{"compound": "oxygen monofluoride", "space_group": "C2/c", "method": "r2SCAN+rVV10", "mean atomic volume [Å³/atom]": 13.0}
{"compound": "LiCrTe₂O₆", "space_group": "P3", "method": "r2SCAN+U", "mean atomic volume [Å³/atom]": 13.6}
{"compound": "Cs2LaGaTe4", "space_group": "C2/m", "method": "r2SCAN", "mean atomic volume [Å³/atom]": 45.0}
{"compound": "FeAsSe", "space_group": "P2₁/c", "method": "r2SCAN+rVV10", "mean atomic volume [Å³/atom]": 15.6}
{"compound": "ZnNH₂F", "space_group": "Pna2₁", "method": "r2SCAN", "mean atomic volume [Å³/atom]": 9.8}
{"compound": "Sb3Te", "space_group": "R-3m", "method": "r2SCAN", "mean atomic volume [Å³/atom]": 30.3}
{"compound": "V₃Mg₃BaTlO₁₂", "space_group": "Imma", "method": "r2SCAN", "mean atomic volume [Å³/atom]": 13.4}
{"compound": "SnCd₅Li₆Sb₄", "space_group": "I-4", "method": "r2SCAN", "mean atomic volume [Å³/atom]": 23.6}
{"compound": "Ba2OS", "space_group": "Pmmn", "method": "r2SCAN+rVV10", "mean atomic volume [Å³/atom]": 27.7}
{"compound": "AgGe2SbTe4", "space_group": "R3m", "method": "r2SCAN+rVV10", "mean atomic volume [Å³/atom]": 27.3}
{"compound": "AuBiO₂", "space_group": "C2/c", "method": "r2SCAN", "mean atomic volume [Å³/atom]": 19.3}
{"compound": "TaZn₃La₃SrBa₄O₁₅", "space_group": "P6₃mc", "method": "r2SCAN", "mean atomic volume [Å³/atom]": 15.7}
{"compound": "In₂SeS₂", "space_group": "P-3m1", "method": "r2SCAN+rVV10", "mean atomic volume [Å³/atom]": 23.6}
{"compound": "ZnMgAsBr", "space_group": "P-3m1", "method": "r2SCAN", "mean atomic volume [Å³/atom]": 22.7}
{"compound": "Fe3GaGeTe3", "space_group": "P-3m1", "method": "r2SCAN", "mean atomic volume [Å³/atom]": 23.1}
{"compound": "Ti₂Zr₇O₉", "space_group": "P-62m", "method": "r2SCAN+U", "mean atomic volume [Å³/atom]": 12.4}